Calculated properties

| formula | symmetry | case | theory | strain energy [meV atom⁻¹] | mean biaxial stress (tension positive) [GPa] |
|---|---|---|---|---|---|
| Hf2ZrTiO8 | P-42m | -0.5% biaxial strain in the (001) plane | DFT-LDA | 0.957 | -2.618 |